Calculated properties

Formula & Case & Theory & Remark & Mean F-Si ICOHP (added F bonded to 1 Si) [eV] & Mean F-Si bond order ICOBI (added F bonded to 1 Si) \\
\hline
silicon (100)-(2×1) with a single hydrogen on each dimer atom, after adsorbing 0.8 HF per square nanometre & cell area 1.18 nm² & r²SCAN+rVV10 & a rebuilt layer, which a real surface needn't reach; from a provisional projection & -7.99 & 0.65 \\
reconstructed bare β-Si₃N₄(0001) after substitution of F for N (1.3 N sites per nm², 3 F per site) & cell area 1.50 nm² & r²SCAN+rVV10 & a rebuilt layer, which a real surface needn't reach; from a provisional projection & -9.00 & 0.68 \\
4H-SiC(0001), with one OH on each top Si atom, after replacing 6.1 OH per nm² by F & 0.98 nm² cell & r²SCAN+rVV10 & from a provisional projection; on the hexagonally stacked one of this polytype's two terraces; the starting surface has a lower form & -8.80 & 0.67 \\
hydroxylated α-cristobalite SiO₂(101) with 4.9 single silanols per nm², after adsorption of 2.5 HF per nm² & cell area 1.63 nm² & r²SCAN+rVV10 & from a provisional projection & -8.95 & 0.65 \\